Computed values

[DFT (LDA)] W3PtS8 (tungsten platinum sulfide) (P-6m2, #187) (remark: doubtful: it includes the strain energy of another functional's geometry): formation energy per atom = -0.8 eV per atom